DFT results

formula; space group; case; functional; remark; result
CaSnO3; R-3; interstitial Sn; DD-RSH-CAM; further charges may be stable; "(4+/2+) level relative to the valence band maximum 4.12 eV; (4+/2+) level's depth below the conduction band minimum 2.20 eV; (2+/0) level relative to the valence band maximum 4.84 eV; (2+/0) level's depth below the conduction band minimum 1.48 eV"
VScO4; Cmcm; interstitial vanadium; r2SCAN with HSE06 band edges; -; "(4+/3+) level relative to the valence band maximum 2.05 eV; (4+/3+) level's depth below the conduction band minimum 2.58 eV; (3+/2+) level relative to the valence band maximum 2.31 eV; (3+/2+) level's depth below the conduction band minimum 2.31 eV; (2+/1+) level relative to the valence band maximum 3.45 eV; (2+/1+) level's depth below the conduction band minimum 1.18 eV"
ReNa3Rb2O6; C2/m; N at the O position, Wyckoff position 8j (0.22, 0.37, 0.7); r2SCAN with HSE06 band edges; -; "(0/1-) level relative to the valence band maximum 2.07 eV; (0/1-) level's depth below the conduction band minimum 1.47 eV"
BeZn3S4; I-42m; F at the S position; HSE; -; "(1+/1-) level relative to the valence band maximum 2.56 eV; (1+/1-) level's depth below the conduction band minimum 1.44 eV"